## BiRuO3 (No. 161), -3.6% biaxial strain parallel to (0001)
PW91 results
DOS within ~0.2 eV of E_F: 0.789 states/eV per atom

## CdZn4SSe4 (No. 44)
PBEsol+D3 results
ΔH_f: -0.60 eV atom⁻¹

## PbSi5C6 (No. 156)
PET-MAD-S 1.6 (machine-learned potential) results
cell volume per atom: 11.6 A^3/atom

## In3GaSe3S (No. 156), at a pressure of 1 GPa
rVV10 results
remark: without LO-TO splitting
highest optical phonon frequency at Γ: 263 cm⁻¹

## InGaAl2Sb4 (No. 115), +2% [110] uniaxial strain
PBE results
average Poisson strain: -0.618 %

## K2O6BrCl (No. 160), +1.2% [1-100] uniaxial strain
HSEsol results
calculated band-gap energy: 5.83 eV

## Bi2RuFeO6 (No. 146), +2.4% [0001] uniaxial strain
PBEsol results
total magnetic moment per atom: 0.39 Bohr magnetons per atom

## AlBN2 (No. 25), at a pressure of 4.5 GPa
rev-vdW-DF2 results
cell volume per atom: 10.6 A^3/atom

## K5CuSb2 (R-3m), +2.4% biaxial strain in the (0001) plane, other dimensions held
LDA results
remark: doubtful
directionally averaged hole effective mass (harmonic mean): 0.983 mₑ

## ordered Ga0.5Al0.5As (No. 156)
LDA results
calculated band-gap energy: 0.75 eV

## CoPt2Cu2 (No. 160), +1.5% [11-20] uniaxial strain
PET-OMat-S (machine-learned potential) results
energy relative to the unstrained structure: 2.054 meV/atom
σ_uniaxial (tensile > 0): 3.180 GPa

## VWN2 (No. 166), at a pressure of 10 GPa
PBE results
remark: doubtful
cell volume per atom: 9.3 A^3/atom

## CsRbAu2 (P4/mmm)
PBEsol+D3(BJ) results
remark: doubtful: it includes the strain energy of another functional's geometry
ΔH_f: -0.04 eV atom⁻¹

## WMoS3Se (P3m1)
PBE+D3(BJ) results
m_e*: 0.53 mₑ

## ordered Sn0.5Si0.5C (No. 156), -1.5% [1-100] uniaxial strain
PBEsol results
directionally averaged hole effective mass (harmonic mean): 0.476 mₑ
energy relative to the unstrained structure: 2.767 meV/atom
σ_uniaxial (tensile > 0): -4.527 GPa

## CdHgSTe (No. 25)
PET-OMAD-S (machine-learned potential) results
lowest zone-center optical phonon frequency (negative if imaginary): 20.19 cm⁻¹

## forsterite (Mg2SiO4), +1.5% [100] uniaxial strain
PET-MAD-S 1.6 (machine-learned potential) results
energy relative to the unstrained structure: 1.212 meV/atom
σ_uniaxial (tensile > 0): 2.483 GPa

## PbHgO2 (No. 51)
PBE+D3(BJ) results
DOS within ~0.2 eV of E_F: 0.220 states/eV per atom

## Co2NiGaN (No. 123)
PBE results
DOS within ~0.2 eV of E_F: 0.648 states/eV per atom
degree of spin polarisation around E_F: -17.86 %
highest spin moment of any atom: 0.686 Bohr magnetons

## α-LiAlO2, +2% biaxial strain parallel to (0001)
GW (G₀W₀@PBE) results
calculated direct gap E_g,dir: 8.422 eV

## Y2MnNiPb2 (No. 115)
PET-OMat-S (machine-learned potential) results
single-crystal elastic constant C44: 22.02 GPa

## NaCuO (I4/mmm), +3% uniaxial strain along [100]
CHGNet 0.3.0+D3(BJ) (machine-learned potential) results
energy relative to the unstrained structure: 1.897 meV/atom
σ_uniaxial (tensile > 0): 1.338 GPa

## YSc2AlN4 (I4/mmm), at 6 GPa
PBEsol results
calculated direct gap E_g,dir: 0.225 eV

## YAgOS (No. 119)
SevenNet-0 (machine-learned potential) results
lowest zone-center optical phonon frequency (negative if imaginary): -217.4 cm⁻¹